Computed values

Ba4PdO6 in R-3c by LAK -> m_h* (harmonic average over directions) 1.484 m0
BiAgO2 in #166, constrained to the NaBiO2 lattice by PBEsol -> density of states within about 0.2 eV of the Fermi energy 0.065 states/eV per atom